Calculated properties

| compound | case | method | remark | ΔE vs. Pca2_1 [meV per formula unit] |
|---|---|---|---|---|
| P42/nmc Ce:ZrO2 (12.5% Ce on the cation sublattice, dopants filling adjacent (100) cation planes in sequence, indexed in the polar-phase cell) | Zr28Ce4O64 cell at its equilibrium lattice parameters | r2SCAN+rVV10 | this method missed its lab check | 9.6 |
| centrosymmetric orthorhombic (Pbcn) HfO2 with Zr dopants on 50% of the metal sites | fully relaxed, single Hf16Zr16O64 SQS | DFT-PBEsol | not checked against measurements | 85.9 |